When Bi2S6SbSc (space group R3m) is calculated with r2SCAN+rVV10, the calculated direct gap Eg,dir is 0.954 eV.

When CdGeN2 (space group R3m) is calculated with GGA-PBE, the density of states within about 0.2 eV of the Fermi energy is 0.131 states/eV per atom.

When KMnS2 (space group C2/c) (+0.8% uniaxial strain along [100]) is calculated with GGA-PBE, the maximum site-projected spin moment is 1.715 Bohr magnetons, the strain energy is 0.082 meV atom⁻¹ and the stress along the uniaxial loading direction (positive for tension) is 0.194 GPa.

When C15 Laves phase BaPd2 is calculated with LDA (remark: doubtful), the density of states within about 0.2 eV of the Fermi energy is 0.213 states/eV per atom.

When matlockite-type BaBrF is calculated with r²SCAN, the orientationally averaged effective hole mass (harmonic average) is 1.131 m_e.

We ran HSEsol on InOY3 (space group Pm-3m) and found that its calculated bandgap is 0.00 eV.

We ran SevenNet-0 (machine-learned potential) on Ga4N5Y (space group R-3m) and found that its bulk modulus B is 227 GPa.

We ran PET-MAD-S 1.6 (machine-learned potential) on Li3Zn (space group Fm-3m) and found that its mean atomic volume is 16.2 Å^3/atom.

When As2Ga2Zn (space group Cmmm) (lattice fixed to that of MgGa2As2) is calculated with r²SCAN (remark: doubtful: the k-mesh, or the interpolation on it, may be too coarse), the density of states within about 0.2 eV of the Fermi energy is 0.399 states/eV per atom.

When VCuO4 (space group Imma) is calculated with PET-OMat-S (machine-learned potential), the mean atomic volume is 11.7 Å^3/atom.

When Ga4Al2P5As (space group Cm) (+2% biaxial strain in the (001) plane) is calculated with GW (G₀W₀@PBE), the calculated direct gap Eg,dir is 1.908 eV.

When BaNa2O12V4 (space group P4/mmm) is calculated with PBE+U, the maximum site-projected spin moment is 0.000 Bohr magnetons.

We ran r²SCAN on Ge3Si2Sn (space group Imm2) (-1% axial strain in the [001] direction) and found that its minimum optical phonon frequency ω_min at the Γ point (imaginary modes negative) is 72.90 1/cm.

We ran r²SCAN on C2GeTi3 (space group P63/mmc) (under 4.5 GPa pressure) and found that its ΔV/V is -2.254 %.

When an atomically thin sheet of ordered InSe0.5S0.5 is calculated with revPBE+D3(BJ) (remark: doubtful), the E_vac − E_CBM is 4.39 eV.

We ran r²SCAN on C6Nb2TaV3 (space group P-6) (+1.2% [11-20]/[1-100] shear strain) and found that its calculated bandgap is 0.00 eV.